With PBEsol ΔSCF on r²SCAN geometries, we obtain for interstitial Al in wurtzite AlN in P63mc (charge +3, atom: Al with 5 N at 1.82 to 2.15 Å and 5 Al at 2.39 to 2.50 Å, part of the defect) (remark: such values missed their lab check, which had only other elements) an Al 2p binding energy shift with respect to the pristine bulk of 2.73 eV.

Calculations on the reaction S-S + HF → S-F + H-S of one molecule with one S-S bond in GeS2 in non-crystalline form (at one 2.05 Å bond picked for a low transition state and as typical, with the attacked S bonded to 1 S and 1 Ge, and the leaving S to 1 S and 1 Ge at an angle of 100° to the bond) with transition-state theory on r²SCAN+rVV10 (remark: not checked against measurements; a learned potential made the glass; other bonds change too; may be several orders of magnitude too high; the highest of 2 saddles; a higher saddle may lie on the way; no tunnelling or back reaction) yield a log10 of the first-order rate constant in s⁻¹ at 25 °C for a molecule adjacent to the bond of -27.7 and a log10(r/s⁻¹) for the per-bond rate r at 25 °C and an equilibrium gas pressure of 1 bar of -28.2.

Calculations on N on C's site next to N on C's site in C in Fd-3m (charge 0, atom: C with 4 C at 1.52 to 1.55 Å, 2.3 Å from the defect) with r²SCAN ΔSCF (remark: such values missed their lab check) yield a C 1s binding energy shift with respect to the pristine bulk of -0.21 eV, an initial-state component of the carbon 1s XPS chemical shift, referenced to the defect-free host of -0.21 eV and a final-state contribution to the C 1s core-level shift relative to the perfect crystal of 0.00 eV.

With HISS, we obtain for an O vacancy with added 2 H near the interface of amorphous HfO2 on amorphous In2O3 (0.6 Å into the amorphous In2O3 from interface 1) (remark: one site in one model; a lower structure may be missing; the passivant doesn't stay bonded at the defect; includes a wider rearrangement of the stack; not checked against measurements) an Eb relative to 2 free H atoms (positive if bound), EF at the VBM of a-In2O3 of 13.81 eV and a total energy gain from adding 2 free H atoms, with the Fermi level in the middle of the gap of amorphous In2O3 of 10.85 eV.

Calculations on an O atom (bonded to 2 In and 1 Zn at 1.96 to 2.06 Å) in a-InGaZnO4 (low density, 5.53 g/cc) (quenched structure 6, no defects) with r²SCAN (remark: such values missed their lab check; a learned potential made the glass) yield a ¹⁷O C_Q of 5.38 MHz and a quadrupole asymmetry parameter η of 0.46.

With r²SCAN+rVV10, we obtain for polar Pca2₁ ZrO2 with cation-site fractions of 3.12% Y and 3.12% Nb (σ = 0, Zr30YNbO64 SQS (one configuration), monodomain, direction 1 = longest axis, direction 3 = +P defined from the fluorite structure) (remark: not checked against measurements) a C11 of 365 GPa, a C22 of 382 GPa, a C33 of 368 GPa, a C23 of 124 GPa, a C13 of 107 GPa and a C12 of 142 GPa.

With r²SCAN-D4//ωB97X-D3(BJ), we obtain for the gas-phase dissociative ionization e⁻ + MoCp2(OMe)2 → MoCp(OMe)2 + Cp⁺ + 2 e⁻ (remark: not checked against measurements) a thermochemical threshold at 0 K of 10.47 eV.

Calculations on the reaction [C2H3O2]* + MoCl5 → Cl* + [C2H3O2]MoCl4* at a full inhibitor layer of acetic acid (bound by AcOH + OH* → C2H3O2* + H2O; 5.7 per nm²) on OH-covered wurtzite CoO(0001) (5.7 bridging OH/nm²) as a model for the native oxide on Co (10 Pa gas pressure, 1.40 nm² cell) with transition-state theory on optB88-vdW//r²SCAN+rVV10 (remark: not checked against measurements; from a constrained structure, not a true saddle; its electronic state is in doubt; other bonds change too; the adsorbed precursor is ionized, so this holds only at about one per cell; the product can fall back, so it assumes a further step that takes 1 s; this method nearly closes the oxide's gap; with estimated vibrations) yield a log10 of the net rate per site in s⁻¹ at 250 °C, ignoring competing reactions of -7.6, a log10 of the net rate per site in s⁻¹ at 400 °C, ignoring competing reactions of -8.9 and a log10 of the net rate per site in s⁻¹ at 550 °C, ignoring competing reactions of -9.6.

With r²SCAN+rVV10, we obtain for one HF molecule in hydrogenated amorphous SiCN with 21 atomic percent hydrogen (simulated as Si46N32C26H28) (most favorable site in one cell, center to nearest glass atom 2.07 Å before insertion, shortest contact after insertion 1.44 Å for H–N, no thermal motion) (remark: the glass is a bond-switching model; for the intact gas, which may also react with the glass) a harmonic vibrational frequency of the guest's highest mode with the glass atoms frozen of 1790 cm-1, a 2nd largest harmonic wavenumber of the guest species with the host immobilized of 1190 cm-1, a 3rd highest harmonic frequency of the guest (host atoms fixed) of 1150 cm-1, a 4th highest harmonic frequency of the guest (host atoms fixed) of 290 cm-1, a 5th highest harmonic frequency of the guest (host atoms fixed) of 120 cm-1 and a 6th highest harmonic frequency of the guest (host atoms fixed) of 100 cm-1.

Calculations on aqueous [VCl(OH)(H2O)4]⁺ (octahedral, triplet) with ωB97M-V/SMD//B3LYP-D4 with no outer waters yield a q_IAO(V) of 1.39 e, a partial charge of the coordinated chlorine atom in the intrinsic atomic orbital basis of -0.61 e, an average H2O ligand charge (IAO) of 0.16 e, a hydroxide ligand IAO charge of -0.44 e, a highest IAO charge on any H atom of 0.443 e and a V spin population of 2.00.

Calculations on the antiphase boundary on (0 1 1) with displacement vector 1/2[1 0 0] in fluorite CoSi2 with GGA-PBEsol (remark: not checked against measurements) yield an antiphase boundary energy of 0.313 J m⁻².

Calculations on polar orthorhombic (Pca21) HfO2 with Si on 6.25% of the cation sites (coherent with the (111) plane of the polar phase at -1% biaxial strain, in its own most stable orientation, one SQS supercell (Hf30Si2O64)) with HSE06 on r²SCAN+rVV10 geometries (remark: not checked against measurements) yield a ΔE vs. polar Pca21 film of 0.0 meV per formula unit.

With r²SCAN + Kubo-Greenwood on PBEsol geometries, we obtain for randomly distributed Hf vacancies in hafnium disilicide (HfSi2) in Cmcm (mean over directions with stationary atoms, defect-to-lattice-site ratio 5.9:100, or 18% of the hafnium positions) (remark: not checked against measurements) a ρ_res of 129 μΩ cm and a residual electrical resistivity normalized by defect concentration of 22 μΩ cm per % of sites.

Calculations on In substituting for Ga at the (110) antiphase boundary in gallium(III) antimonide (GaSb) in F-43m (defect charge of 0) with PBEsol on rescaled r²SCAN geometries (VASP) (remark: not checked against measurements) yield an E_seg at the site nearest the fault plane, negative for binding of 0.052 eV and a ΔE_seg (most favorable site near the fault, negative = segregation favored) of -0.004 eV.

Calculations on an O atom (bonded to 3 In and 1 Zn; 3.61 Å from the defect) at an O vacancy (charge 0; the missing O was bonded to 1 In and 3 Zn; nearest metals In at 1.7 Å, Zn at 2.0 Å, Zn at 2.3 Å, Zn at 2.5 Å and Zn at 3.4 Å) in amorphous In-Ga-Zn oxide (In:Ga:Zn = 3:1:2) with r²SCAN (remark: such values missed their lab check; a learned potential made the glass; it may ionize in a larger cell) yield a ¹⁷O C_Q of 1.13 MHz and a quadrupole asymmetry parameter η of 0.75.

Calculations on a cluster of 3 Mo atoms on the bare ZrN(100) surface (minimum-energy configuration found, non-reacted with the surface) with GGA-PBEsol (remark: the same calculation in r2SCAN+rVV10 missed its lab check) yield a cluster binding energy per atom vs. separated adatoms on the surface (positive = bound) of 1.19 eV, a detachment energy of one atom to an isolated adatom of 1.61 eV, an E_form per atom (vs. bulk metal) of 2.31 eV and a per-atom atomisation energy of the adsorbed cluster into gas-phase atoms, leaving the clean slab of 4.81 eV.